Computed values

formula & system & functional & remark & result \\
\hline
a-HfO$_2$ (6.7 OH/nm²) & reaction O-H* + Si2H6 → O-SiH3* + SiH4, 1.19 nm² cell, gas at 10 Pa & transition-state theory on rev-vdW-DF2//r2SCAN+rVV10 & this method missed its lab check on sticking probabilities; one patch of a glass that a learned potential made; with estimated vibrations & log10 of the net rate per site in s⁻¹, ignoring competing reactions (150 °C) -6.3; log10 of the net rate per site in s⁻¹, ignoring competing reactions (250 °C) -5.2; log10 of the net rate per site in s⁻¹, ignoring competing reactions (350 °C) -4.4; log10 of the net rate per site in s⁻¹, ignoring competing reactions (450 °C) -3.8 \\
clean (100)-oriented TiN surface & reaction [C3H4F3S]* + Ru(tmm)(CO)3 → [C3H4F3S]Ru(tmm)(CO)2* + CO (Ru(tmm)(CO)3 = tricarbonyl(trimethylenemethane)ruthenium) at a full inhibitor layer of CF3C2H4SH (bound by CF3C2H4SH → C3H4SF3* + ½ H2; 5.6 per nm²), less one molecule per cell,, 1.78 nm² cell & optB88-vdW//r2SCAN+rVV10 & not checked against measurements; from a constrained structure, not a true saddle; its electronic state is in doubt & activation barrier (from the adsorbed state) 4.71 eV \\
Cu(111) (clean surface) & HfCl4 adsorbed on a full inhibitor layer of diethyl disulfide (bound by Et2S2 → 2 C2H5S*; 2.7 per nm²), 1.48 nm² cell, gas at 10 Pa & transition-state theory on rev-vdW-DF2//r2SCAN+rVV10 & not checked against measurements; with estimated vibrations & log10 of the equilibrium fractional coverage by the intact molecule, ignoring reactions (250 °C) -9.5 \\
a-SiO$_2$ (4.1 OH/nm²) & Si(NCO)4 adsorbed on a full inhibitor layer of (dimethylamino)trimethylsilane (bound by SiMe3(NMe2) + H* → SiC3H9* + C2H7N; 2.8 per nm²), 1.45 nm² cell & transition-state theory on HSE06-D3(BJ)//r2SCAN+rVV10 & not checked against measurements; one patch of a glass that a learned potential made; the slab has a lower form; with estimated vibrations & Arrhenius activation energy of molecular desorption (250 °C) 0.66 eV; log10 of the rate constant of molecular desorption in s⁻¹ (150 °C) 9.9; log10 of the rate constant of molecular desorption in s⁻¹ (250 °C) 11.5; log10 of the rate constant of molecular desorption in s⁻¹ (350 °C) 12.5 \\